First-principles data

[HSE06 on r2SCAN geometries] amorphous Ga2O3 (a-Ga2O3), O atom (bonded to 3 Ga at 1.86 to 1.89 Å), undefected host, quenched structure no. 4 (remark: such values missed their lab check; a learned potential made the glass): quadrupole coupling C_Q of ¹⁷O = 5.87 MHz
[LAK on r2SCAN geometries] amorphous InGaZnO4 generated with a cooling rate of 270 K/ps, O atom (bonded to 1 In, 1 Ga and 2 Zn; 3.72 Å from the defect) at an O vacancy holding two H (charge 0; as two H on metals; the missing O was bonded to 1 In, 1 Ga and 2 Zn; nearest metals Ga at 1.9 Å, Zn at 2.1 Å, Zn at 3.1 Å, In at 3.3 Å and In at 3.4 Å) (remark: such values missed their lab check; a learned potential made the glass; includes a lasting rearrangement of the glass): quadrupole coupling C_Q of ¹⁷O = 3.48 MHz
[HSE06 on r2SCAN geometries] a-InGaO (In:Ga = 1:1), O atom (bonded to 2 In and 1 Ga; 3.00 Å from the defect) at interstitial H (charge -1; as a hydroxyl; nearest metals Ga at 2.5 Å, Ga at 2.5 Å, Ga at 2.5 Å, In at 2.5 Å and Ga at 3.1 Å) (remark: such values missed their lab check; a learned potential made the glass; metals trap two of the electrons, and in HSE06 such forms are almost never as stable as charge +1; includes a lasting rearrangement of the glass): quadrupole coupling C_Q of ¹⁷O = 4.71 MHz
[r²SCAN] amorphous In-Ga-Zn-O (In:Ga:Zn = 3:1:2), O atom (bonded to 2 In and 1 Zn; 2.80 Å from the defect) at an O vacancy holding two H (charge +2; as one H on metal and a hydroxyl; the missing O was bonded to 2 In and 1 Ga; nearest metals Ga at 1.8 Å, In at 2.2 Å, In at 2.4 Å, Ga at 3.4 Å and Zn at 3.5 Å) (remark: such values missed their lab check; a learned potential made the glass): quadrupole coupling C_Q of ¹⁷O = 5.14 MHz, field-gradient asymmetry η = 0.74